DFT results

Lu2TaNbO8 in I-4, no. 82 | BLYP (remark: doubtful: the cell and its end members may not have kept one structure) | mixing enthalpy with respect to I41/a LuNbO4 and I41/a LuTaO4 0.137 meV/atom